DFT results

crystal	case	theory	remark	result
fluorinated monoclinic HfO2(-111), with 18.3 F per nm²	surface O atom (bonded to 3 Hf, and to O of the adsorbate; 3.1 Å below the adsorbate-free surface's top heavy atom) beside adsorbed atomic O, coverage 0.76 per nm²	r2SCAN ΔSCF on r2SCAN+rVV10 geometries	its lab check passed, but had no case like this; the surface is metastable, as it has a lower form; a bond of the surface opens; less sure, as electrons probably drifted into a level that the hole pulls down	O 1s binding energy (referenced to the vacuum level of the adsorbate-free surface, calibrated to one measured line) 540.72 eV; O 1s binding energy shift relative to the substrate peak 2.88 eV; ΔBE_final(O 1s) vs. substrate peak 0.09 eV
bare (10-10) face of GaN	O atom (bonded to H and C, and to Ga of the surface) of intact adsorbed MeOH, coverage 1.01 per nm²	r2SCAN ΔSCF on r2SCAN+rVV10 geometries	its lab check passed, but had no case like this; at best metastable, as a reacted form is lower	O 1s binding energy (referenced to the vacuum level of the adsorbate-free surface, calibrated to one measured line) 539.48 eV
amorphous SiO2 with 2.1 OSiMe3 and 2.1 OH per nm²	O atom (in CO; bonded to C) of reacted CO (turned into C2H3O (with CH3 from the slab, on Si)), coverage 0.69 per nm²	PBEsol ΔSCF on r2SCAN+rVV10 geometries	its lab check passed, but had no case like this; one small patch, and a learned potential made the glass; the surface is metastable, as it has a lower form; other products may be lower	O 1s binding energy (referenced to the vacuum level of the adsorbate-free surface, calibrated to one measured line) 536.60 eV; O 1s binding energy shift relative to the substrate peak -0.94 eV
TiO2(001) (anatase, hydroxylated, terminal OH at 4.7 nm⁻²)	surface O atom (bonded to 2 Ti, and to Ti of the adsorbate; 1.0 Å below the adsorbate-free surface's top heavy atom) beside the adsorbed product of the step O-Ti(OMe)3* + H2O → O-Ti(OH)(OMe)2* + MeOH (earlier: Ti(OMe)4 monomer binds at O-H and loses OMe as MeOH), coverage 0.78 per nm²	r2SCAN ΔSCF on r2SCAN+rVV10 geometries	its lab check passed, but had no case like this; the real surface's full reconstruction is left out; the product may have lower forms	O 1s binding energy (referenced to the vacuum level of the adsorbate-free surface, calibrated to one measured line) 535.29 eV; O 1s binding energy shift relative to the substrate peak -0.36 eV; ΔBE_initial(O 1s) vs. substrate peak -0.55 eV; ΔBE_final(O 1s) vs. substrate peak 0.19 eV
bare (100) face of TiN	O atom (bonded to C and Si, and to Ti of the surface; O-C 1.41 Å, O-Si 1.83 Å, O-surface Ti 2.07 Å; one of 2 alike) of intact adsorbed Si(nPr)(OMe)3, coverage 0.56 per nm²	RPBE ΔSCF on r2SCAN+rVV10 geometries	its lab check passed, but had no case like this; the hole is probably overscreened in this small cell	O 1s core-level binding energy relative to EF (calibrated against one experimental peak) 532.63 eV
(OH + H)/AlN(10-10) (one Al-OH bond per top Al, one N-H bond per top N)	surface O atom (bonded to 2 H and Al; donating an H bond to Cl, donating an H bond to O; level with the adsorbate-free surface's top heavy atom) beside intact adsorbed BCl3, coverage 1.08 per nm²	PBEsol ΔSCF on r2SCAN+rVV10 geometries	its lab check passed, but had no case like this; the surface is metastable, as it has a lower form; a bond of the surface opens	O 1s binding energy (referenced to the vacuum level of the adsorbate-free surface, calibrated to one measured line) 538.54 eV
clean Rh(111) surface	O atom (bonded to C; O-C 1.18 Å; one of 4 alike) of intact adsorbed dicobalt hexacarbonyl tert-butylacetylene, coverage 1.01 per nm²	r2SCAN ΔSCF on r2SCAN+rVV10 geometries	its lab check passed, but had no case like this; partly dissociated, with a bond stretched by over 18%; at best metastable, as a reacted form is lower	O 1s core-level binding energy relative to EF (calibrated against one experimental peak) 530.92 eV
hydroxylated α-Al2O3(0001), with 15.3 bridging OH per nm²	O atom (in a molecule with no bond to the surface; bonded to C; one of 3 alike) of intact adsorbed tricarbonyl(1,3-cyclohexadiene)ruthenium, coverage 0.73 per nm²	HSE06 ΔSCF on r2SCAN+rVV10 geometries	its lab check passed, but had no case like this	O 1s binding energy (referenced to the vacuum level of the adsorbate-free surface, calibrated to one measured line) 538.35 eV; O 1s binding energy shift relative to the substrate peak 4.19 eV
hydroxylated wurtzite ZnO(0001) (5.6 bridging OH/nm²)	surface O atom (bonded to H and 2 Zn; accepting an H bond from O; 0.2 Å above the adsorbate-free surface's top heavy atom; one of 2 alike) beside reacted GaEt3 (split into C4H10Ga (on O) and C2H5 (on Zn)), coverage 0.92 per nm²	PBEsol ΔSCF on r2SCAN+rVV10 geometries	its lab check passed, but had no case like this; the slab has an unscreened polarization field; the slab's own field lowers the top's lines by roughly 0.2 eV against the substrate's; other products may be lower	O 1s binding energy (referenced to the vacuum level of the adsorbate-free surface, calibrated to one measured line) 534.60 eV; O 1s binding energy shift relative to the substrate peak 1.07 eV
Ir(111) surface with a 1/4 ML (2×2) oxygen overlayer in fcc hollow sites	O atom (bonded to C, and to Ir of the surface) of intact adsorbed EtCOOH, coverage 0.98 per nm²	RPBE ΔSCF on r2SCAN+rVV10 geometries	its lab check passed, but had no case like this; at best metastable, as a reacted form is lower	O 1s core-level binding energy relative to EF (calibrated against one experimental peak) 531.97 eV
hydroxylated hexagonal La2O3(0001) with a surface OH concentration of 10.0 × 10¹⁴ cm⁻²	surface O atom (bonded to 2 La, and to Ti of the adsorbate; 0.1 Å below the adsorbate-free surface's top heavy atom) beside the adsorbed product of the step O-H* + Ti(NMe2)4 → O-Ti(NMe2)3* + HNMe2, coverage 0.83 per nm²	PBEsol ΔSCF on r2SCAN+rVV10 geometries	its lab check passed, but had no case like this; one of several forms of this termination; the surface is metastable, as it has a lower form; the product may have lower forms; a little less sure, as it converged slowly	O 1s binding energy (referenced to the vacuum level of the adsorbate-free surface, calibrated to one measured line) 533.02 eV
amorphous SiO2 between TaN(001) electrodes with 4.0 more O per nm²	O atom (bonded to 1 Si at 1.66 Å and 1 Ta at 1.92 Å with an angle of 141°; 2.7 Å from the defect's centre; 2.2 Å into the amorphous SiO2 from the electrode's outer plane) at interstitial N (2.0 Å into the amorphous SiO2 from the electrode's outer plane) in a stack	LAK ΔSCF on r2SCAN geometries	atoms' shifts narrowly missed their lab check; one small model of the interface; atoms move off their sites; the oxide's binding energies are probably too high	Fermi-level-referenced O 1s binding energy (calibrated with one measured line) 530.66 eV